DFT results

crystal  symmetry  system  functional  remark  ⁹¹Zr anisotropic hyperfine coupling constant b (A∥ = a + 2b) [MHz]
monoclinic zirconium oxide  P2₁/c, #14  aluminum–carbon complex (Al_Zr–C_O), charge +2, spin 1/2, on the O site with 3 Zr at a mean 2.09 Å, about C1 symmetry, nucleus: Zr with 7 O at 2.08 to 2.30 Å, 3.21 Å from the atom with the most spin  DD-PBE0 on HSE06 geometries  the isotropic part lacks core polarization  -2.51